Calculated properties

1. In$_{2}$Pt$_{9}$Pd (P4/mmm, no. 123): r²SCAN real part of the dielectric function at 633 nm -13, imaginary relative permittivity (2nk) at 633 nm 25
2. Zn$_{2}$Ag$_{3}$Sc (P6$_{3}$/mmc, no. 194): r²SCAN real part of the dielectric function at 633 nm -9.9, imaginary relative permittivity (2nk) at 633 nm 9.6
3. La$_{4}$ON$_{3}$ (Cmmm, no. 65): r²SCAN real part of the dielectric function at 633 nm 3.8, imaginary relative permittivity (2nk) at 633 nm 1.6
4. RhNi$_{2}$W (I$\bar{4}$m2, no. 119): r²SCAN real part of the dielectric function at 633 nm 11, imaginary relative permittivity (2nk) at 633 nm 36
5. AlTiFe$_{2}$ (P4/mmm, no. 123): r²SCAN real part of the dielectric function at 633 nm 4.7, imaginary relative permittivity (2nk) at 633 nm 19
6. BiSnSe (R3m): r2SCAN+rVV10 real part of the dielectric function at 633 nm 14, imaginary relative permittivity (2nk) at 633 nm 22
7. Ni$_{3}$As (Cmcm, no. 63): r²SCAN real part of the dielectric function at 633 nm -6.0, imaginary relative permittivity (2nk) at 633 nm 19
8. Rh$_{3}$RuLa$_{2}$Si$_{4}$ (P$\bar{4}$m2, no. 115): r²SCAN real part of the dielectric function at 633 nm 2.1, imaginary relative permittivity (2nk) at 633 nm 14
9. Ga$_{2}$Zr$_{4}$CN (P$\bar{3}$m1, no. 164): r²SCAN real part of the dielectric function at 633 nm 3.0, imaginary relative permittivity (2nk) at 633 nm 22
10. HfCu6Ga6 (Immm): r²SCAN real part of the dielectric function at 633 nm -1.3, imaginary relative permittivity (2nk) at 633 nm 24
11. PtNi$_{2}$Nb$_{2}$ (P4/mbm, no. 127): r²SCAN real part of the dielectric function at 633 nm 12, imaginary relative permittivity (2nk) at 633 nm 22
12. SnGaIn$_{2}$Ca (Cmcm, no. 63): r²SCAN real part of the dielectric function at 633 nm -26, imaginary relative permittivity (2nk) at 633 nm 23